{"formula": "cubic tantalum", "sg": "Im3̄m", "case": "randomly distributed Ir_Ta substitutional defects, 12.0 for every 100 atomic sites of the perfect crystal", "xc": "PBEsol", "typical Ir–Ir NN distance [Å]": 3.08, "typical d_NN(Ir→Ta) [Å]": 2.73, "typical Ta–Ta NN distance [Å]": 2.79}
{"formula": "Ge", "sg": "Fd-3m", "case": "ordered alloy with B on 1 of 16 Ge sites, neutral Ge15B cell of symmetry F-43m, in shear on (111) along [11-2], other stresses relaxed", "xc": "HSE06 on r²SCAN geometries", "remark": "on a coarse k-mesh that may miss the band edges", "bandgap between the highest occupied and lowest unoccupied states at the maximum of the r2SCAN stress–strain curve (zero if the guest species contributes free carriers) [eV]": 0.00}